compound; symmetry; system; theory; remark; result
Zr4TiCrN6; P3m1; oxygen atom occupying a nitrogen lattice site (site 3 of 6), 1 in 24; GGA-PBEsol; -; "unit-cell parameter a 3.155 Å; unit cell dimension c 15.02 Å; mean dopant–neighbour distance over the 6 closest atoms 2.313 Å; volumetric strain based on volume per atom -0.005 %"
CsRb2MgBr5; Immm; barium atom occupying a rubidium lattice site, 1 in 8; r2SCAN+D3(BJ); doubtful; substitutional energy 0.76 eV